When Zr9Mo4O3 (P63/mmc) (at 600 K) is calculated with r²SCAN, the wavenumber below which vibrational modes carry 50% of the heat current is 60 1/cm and the wavenumber below which vibrational modes carry 90% of the heat current is 132 1/cm.